First-principles data

Calculations on the reaction Si-H + CH3OH → Si-OCH3 + H2 of one molecule with one Si-H bond in hydrogenated amorphous silicon carbonitride (SiCN:H) with 39% H (modelled as Si36N22C28H54) (at one 1.49 Å bond picked for a low transition state, with the attacked Si bonded to 1 H, 2 N and 1 C, and the leaving H to 1 Si) with r²SCAN on r²SCAN+rVV10 geometries (remark: the same calculation in r2SCAN+rVV10 missed its lab check on reaction energies; the glass is a bond-switching model) yield an energy of reaction (referenced to the free gas and pristine glass, with the byproduct desorbed to the gas phase, negative when favorable) of -0.85 eV.
Calculations on SiClCH2CHCH2* dissociation to SiCH2CHCH2* + Cl* on Si-terminated IrSi(011) (cell axes ordered b < a < c) with rev-vdW-DF2 (remark: not checked against measurements) yield an energy of reaction with all species adsorbed separately of 0.01 eV.
Calculations on the AlF3* → AlF2* + F* step on the Al-terminated γ-TiAl(110) slab with r²SCAN+rVV10//rev-vdW-DF2 (remark: this method puts whole depositions too far uphill; the slab's lower magnetic state isn't used) yield an energy of reaction with all species adsorbed separately of 0.60 eV.
Calculations on the reaction Hf(NMe2)4 → Hf(NMe2)3* + NMe2* (Hf(NMe2)4 = tetrakis(dimethylamido)hafnium) at a full inhibitor layer of pyrrole (bound by pyrrole → C4H4N* + ½ H2; 4.0 per nm²), less one molecule per cell, on pristine Cu(111) (1.48 nm² cell) with rev-vdW-DF2//r²SCAN+rVV10 (remark: not checked against measurements; the inhibitors move aside, over an unknown barrier) yield an energy change of reaction from isolated reactants to adsorbed products of -1.13 eV.
Calculations on the reaction O-H* + O-GaMe2* → (O)2GaMe* + CH4 (later ligand exchange; following O-H* + GaMe3 → O-GaMe2* + CH4; the grafted Ga is bonded to one O and one OH of the surface) on hydroxylated wurtzite ZnO(0001), with 5.6 bridging OH per nm² (1.08 nm² cell) with rev-vdW-DF2//r²SCAN+rVV10 (remark: not checked against measurements; may be largely strain; the polar slab has an unscreened field) yield a reaction energy ΔE_r to the isolated products of 0.32 eV, a ΔE_rxn (adsorbed products, before desorption) of 0.10 eV and a desorption energy E_des (gaseous product) of 0.23 eV.
Calculations on the reaction cyclo[C(CH3)(SiCl2)CHCHCHCH]* → (MeCp)* + SiCl2* on Si-terminated ZrSi2(021) (axes c < a < b) with RPBE//rev-vdW-DF2 (remark: not checked against measurements) yield an energy of reaction with all species adsorbed separately of -0.84 eV.
Calculations on the reaction Si-N + HF → Si-F + H-N of one molecule with one Si-N bond in Si3N4 in the amorphous state (at one 1.66 Å bond picked for a low transition state, with the attacked Si bonded to 4 N, and the leaving N to 3 Si at angles of 113° and 121° to the bond) with r²SCAN+rVV10 (remark: this method missed its lab check on reaction energies; a learned potential made the glass; the attacked bond doesn't fully break) yield an energy change on reaction, starting from the free gas and the gas-free glass (negative when favoured) of -1.75 eV.
With RPBE//rev-vdW-DF2, we obtain for dissociation of adsorbed CH3C(C)CH2 into CH2C(C)CH2* and H* on Al-terminated Al3Ta(110) (remark: not checked against measurements) an energy of reaction with all species adsorbed separately of 0.54 eV.
With RPBE//rev-vdW-DF2, we obtain for the loss of one H atom from adsorbed N2H4 to the Ru(0001) surface, leaving NH2NH* and H*, at a NH precoverage of 5.9 per nm² (1.02 nm² cell) (remark: not checked against measurements) an energy of reaction with all species adsorbed separately of -0.38 eV.
With RPBE//rev-vdW-DF2, we obtain for CH3CH(CH2)NC(ads) → CH3C(CH2)NC(ads) + H(ads) on the Ni(111) surface (remark: not checked against measurements) an energy of reaction with all species adsorbed separately of 0.01 eV.
Calculations on SiBrI* → SiBr* + I* on the Si-terminated C54-TiSi2(111) surface with optB88-vdW//rev-vdW-DF2 (remark: not checked against measurements) yield an energy of reaction with all species adsorbed separately of -0.04 eV.
Calculations on the reaction MoH2Cp2* + H* → MoH2(Cp)* + CpH* on Si-terminated hexagonal MoSi2(10-11) with r²SCAN+rVV10//rev-vdW-DF2 (remark: this method puts whole depositions too far uphill) yield an energy of reaction with all species adsorbed separately of -2.06 eV.
With rev-vdW-DF2, we obtain for the splitting of surface-bound Mo(NH2)Cl3 into surface-bound Mo(NH)Cl3 and one hydrogen adatom on the (001) face of beta-Mo2N terminated by molybdenum and nitrogen (remark: this method puts whole depositions too far uphill; the program warned about an electronic state) an energy of reaction with all species adsorbed separately of 0.00 eV.
Calculations on TiNI* dissociation to TiN* + I* on TiN(100) (N/Ti termination) with optB88-vdW//rev-vdW-DF2 (remark: this method puts whole depositions too far uphill) yield an energy of reaction with all species adsorbed separately of 0.94 eV.
Calculations on the etch step (*O)SiCl3 + HCl(g) + H2O(g) → *OH + H2O(g) + SiCl4(g) (HCl breaking the last Si-O back bond, with H2O as the proton's relay; once the site has reacted with 1 HCl) on (0001)-oriented α-quartz (SiO2) with 9.7 × 10¹⁴ geminal surface hydroxyls per cm² (1.44 nm² cell) with RPBE//r²SCAN+rVV10 (remark: not checked against measurements) yield a reaction energy from separated reactants to separated products of -1.29 eV, a final-state energy relative to the separated reactants (products still adsorbed) of -0.32 eV and an E_des (both gaseous products together) of -0.97 eV.
With rev-vdW-DF2//r²SCAN+rVV10, we obtain for the reaction MoOCl4 → MoCl4* + O* on pristine Co(0001) (0.84 nm² cell) (remark: not checked against measurements; other bonds change too; the path was followed in a higher electronic state) an annealed-surface reaction energy, separated reactants to adsorbed products of -3.29 eV.
Calculations on the reaction [C6H13S]* + Hf(NMe2)4 → NMe2* + [C6H13S]Hf(NMe2)3 (Hf(NMe2)4 = tetrakis(dimethylamido)hafnium) at a full inhibitor layer of hexanethiol (bound by HexSH + OH* → C6H13S* + H2O; 4.2 per nm²), less one molecule per cell, on amorphous HfO2 with 6.7 OH per nm² (1.19 nm² cell) with r²SCAN+rVV10 (remark: not checked against measurements; in the adsorbed product the ligand only bridges to the surface; one patch of a glass that a learned potential made) yield an energy change of reaction from isolated reactants to adsorbed products of 0.00 eV.
With optB88-vdW//rev-vdW-DF2, we obtain for the elementary step CHNH2* → NH2* + CH* on CoSi2(110) with mixed Co/Si termination (remark: not checked against measurements) an energy of reaction with all species adsorbed separately of -0.77 eV.
Calculations on dissociation of adsorbed CH2CC into CHCC* and H* on Si-terminated Mo5Si3(110) with rev-vdW-DF2 (remark: not checked against measurements) yield an energy of reaction with all species adsorbed separately of 0.13 eV.
With rev-vdW-DF2//r²SCAN+rVV10, we obtain for the reaction Mo(cht)(CO)3 → Mo(cht)(CO)3* (between the inhibitors; Mo(cht)(CO)3 = tricarbonyl(cycloheptatriene)molybdenum) at a full inhibitor layer of (dimethylamino)trimethylsilane (bound by SiMe3(NMe2) → SiC5H14N* + ½ H2; 2.0 per nm²) on pristine Mo(110) (1.54 nm² cell) (remark: not checked against measurements; the inhibitors move aside, over an unknown barrier) an energy change of reaction from isolated reactants to adsorbed products of -4.12 eV.
With rev-vdW-DF2, we obtain for CH2C(C)OH(ads) → CHC(C)OH(ads) + H(ads) on the Ir(211) surface (remark: not checked against measurements) an energy of reaction with all species adsorbed separately of -0.85 eV.
With rev-vdW-DF2, we obtain for dissociation of adsorbed SiBr3CH3 into SiBr2CH3* and Br* on Si-terminated NbSi2(10-12) (remark: not checked against measurements) an energy of reaction with all species adsorbed separately of -1.27 eV.
Calculations on the reaction Zn(C2H5)2F* → Zn(C2H5)F* + C2H5* on W(110) with RPBE//rev-vdW-DF2 (remark: this method puts whole depositions too far uphill; an adsorbate has partly split) yield an energy of reaction with all species adsorbed separately of -0.95 eV.
With r²SCAN+rVV10//rev-vdW-DF2, we obtain for the reaction CH2CHCHCH* → CH2CHCHC* + H* on Rh(111) (remark: not checked against measurements; the slab's lower magnetic state isn't used) an energy of reaction with all species adsorbed separately of -0.27 eV.
Calculations on the reaction O-H* + (O)2GaEt* → (O)3Ga* + C2H6 (later ligand exchange; following O-H* + GaEt3 → O-GaEt2* + C2H6 and then O-H* + O-GaEt2* → (O)2GaEt* + C2H6; the grafted Ga is bonded to two O and two OH of the surface) on OH-terminated β-Ga2O3(010) with 5.8 terminal OH/nm² plus 5.8 bridging OH/nm² (1.37 nm² cell) with r²SCAN+rVV10 (remark: not checked against measurements) yield a reaction energy ΔE_r to the isolated products of 0.63 eV, a ΔE_rxn (adsorbed products, before desorption) of 0.24 eV and a desorption energy E_des (gaseous product) of 0.40 eV.
With HSE06-D3(BJ)//r²SCAN+rVV10, we obtain for the reaction MoCl5 → MoCl4* + Cl* at a full inhibitor layer of CF3C2H4SH (bound by CF3C2H4SH + OH* → C3H4SF3* + H2O; 2.7 per nm²), less one molecule per cell, on amorphous Al2O3 with 7.2 OH per nm² (1.11 nm² cell) (remark: not checked against measurements; a product has no bond to the surface, and might desorb; one patch of a glass that a learned potential made; other bonds change too; the slab has a lower form) an energy change of reaction from isolated reactants to adsorbed products of -2.59 eV.
Calculations on the etch step (*Si)2(*SiF)Si• + HF(g) → (*Si)2(*SiF)SiF + H(g) (the dangling bond taking F from HF) on dimer-reconstructed Si(100)-(2×1) surface with each dimer atom capped by one F (1.18 nm² cell) with r²SCAN+rVV10 (remark: not checked against measurements) yield a reaction energy from the separated reactants to the separated products of 0.24 eV.
Calculations on the reaction Ru(Me-amd)* → Ru* + Me-amd* on Ru/Si-terminated CsCl-type RuSi(110) (Me-amd: N,N'-dimethylacetamidinate) with optB88-vdW//rev-vdW-DF2 (remark: this method puts whole depositions too far uphill) yield an energy of reaction with all species adsorbed separately of 0.28 eV.
Calculations on loss of one F atom from adsorbed SiF3 to the surface, forming SiF2* and F*, on Si-terminated WSi2(112) in the tetragonal phase with rev-vdW-DF2 (remark: not checked against measurements) yield an energy of reaction with all species adsorbed separately of -0.06 eV.
With r²SCAN+rVV10, we obtain for the etch step SOCl2(g) → Cl (on 3 Mo) + SOCl (near the surface, with no covalent bond to it) (SOCl2 breaking its S-Cl bond) on monolayer MoS2, with one top S in 16 missing (1.40 nm² cell) (remark: not checked against measurements; the path was followed in a higher electronic state) a product energy minus the sum of the isolated reactant energies of -1.22 eV.
With RPBE//rev-vdW-DF2, we obtain for the reaction AlH(EtCp)* → AlH* + (EtCp)* on Al-terminated RuAl(100) (remark: this method puts whole depositions too far uphill) an energy of reaction with all species adsorbed separately of -0.05 eV.
With PBE0-D3(BJ) on r²SCAN+rVV10 geometries, we obtain for the reaction Si-N + H2S → Si-SH + H-N of one molecule with one Si-N bond in hydrogenated amorphous silicon nitride (SiN:H) with 20% H (modelled as Si44N62H26) (at one 1.75 Å bond picked as typical, with the attacked Si bonded to 4 N, and the leaving N to 3 Si at angles of 112° and 124° to the bond) (remark: the same calculation in r2SCAN+rVV10 missed its lab check on reaction energies; the glass is a bond-switching model; other bonds change too; the attacked bond doesn't fully break) an energy change on reaction, starting from the free gas and the gas-free glass (negative when favoured) of 4.88 eV.